Calculated properties

Q: What does mBJ give for YNbO4 [I41/amd]?
A: The directionally averaged hole effective mass (harmonic mean) is 1.874 m0.

Q: What does DFT (PBEsol) give for Re3Pt5 [Cmmm]?
A: The volume per atom is 14.7 Å³ per atom.